DFT results

## H4ZnO2Br2 (#12)
PBEsol results
average Zn-site bond length (2 nearest neighbors): 2.015 Å